Computed values

Compound; Case; Functional; Remark; Activation barrier from reactants adsorbed at infinite separation [eV]
reaction MoO2(acac)2* + O* → MoO2(CH3C(O)CC(CH3)O)(acac)* + OH* on Mo(110) precovered with 9.1 O per nm²; 1.75 nm² cell, acac: acetylacetonate; optB88-vdW//rev-vdW-DF2; the same calculation in rev-vdW-DF2 missed its lab check on clean surfaces' barriers; 1.66
reaction Ru(acac)3* + H* → Ru(acac)2* + Hacac* on Al/Ru-terminated RuAl(110); Hacac: acetylacetone (enol), acac: acetylacetonate; optB88-vdW//rev-vdW-DF2; "the same calculation in rev-vdW-DF2 missed its lab check; the path may rise further; the barrier may be far too high, as the path may not begin at the reactant's lowest pose; only an estimate, as no saddle converged"; 2.26
step from cyclo[CCH₂CH₂CCHCH₂CHCH]* and O* (initial state) to cyclo[CCCH₂CH₂CCHCH₂CH]* and OH* (final state) on the Ir(100) facet; -; RPBE//rev-vdW-DF2; -; 0.78
the reaction Rh(acac)(CO)2* + O* → Rh(acac)(CO)* + CO2* on Rh(100); acac: acetylacetonate; RPBE//rev-vdW-DF2; -; 1.40
CHCHCHCHCO* + O* → CCHCHCHCO* + OH* on Pt(111); -; rev-vdW-DF2; this method missed its lab check; 1.46
Ru(acac)2(ads) + O(ads) → Ru(acac)(ads) + CH₃C(O)₂CHC(CH₃)O(ads) on Ru(101̄1); acac: acetylacetonate; RPBE//rev-vdW-DF2; "the path may rise further; a much lower path may exist; only an estimate, as no saddle converged"; 2.21
conversion of Si₂H₆* and Br* to SiH₃SiH₂* and HBr* on the Si-terminated (210) facet of HfSi (unit cell with b < c < a); -; r2SCAN+rVV10//rev-vdW-DF2; "the same calculation in rev-vdW-DF2 missed its lab check; an adsorbate has partly split"; 1.84
AlH₃* + CuI* → AlH₃I* + Cu* step on the (001) facet of the η2 phase of CuAl with Al/Cu termination, Miller indices referred to axes b < c < a; -; r2SCAN+rVV10//rev-vdW-DF2; the same calculation in rev-vdW-DF2 missed its lab check; 0.77
Hf(N(CH₃)₂)* + H* → Hf* + HN(CH₃)₂* on Hf/N-terminated HfN(100); -; rev-vdW-DF2; "this method missed its lab check; the saddle is only one stage's, and another may be higher; DFT didn't follow the whole path"; 1.86
the reaction Zn(C2H5)2* + WCl6* → Zn(C2H5)2Cl* + WCl5* on W(110); -; optB88-vdW//rev-vdW-DF2; "the same calculation in rev-vdW-DF2 missed its lab check; only an estimate, as no saddle converged"; 0.53
surface step HCl* + O* → OH* + Cl* over Al-terminated Ni₂Al₃(101̄1); -; optB88-vdW//rev-vdW-DF2; "the same calculation in rev-vdW-DF2 missed its lab check; the top lies below the separated reactants or products"; -0.03
reaction Mo(N(CH3)2)4* + H* → Mo(N(CH3)2)3* + HN(CH3)2* on Si-terminated hexagonal MoSi2(10-11); -; rev-vdW-DF2; "this method missed its lab check; only an estimate, as no saddle converged; further bonds break past the saddle"; 1.03
the reaction Co(acac)3* + O* → Co(CH3C(O)CHC(CH2)O)(acac)2* + OH* on Co(0001); acac: acetylacetonate; optB88-vdW//rev-vdW-DF2; "the same calculation in rev-vdW-DF2 missed its lab check; the barrier may be far too high, as the path may not begin at the reactant's lowest pose; only an estimate, as no saddle converged"; 1.05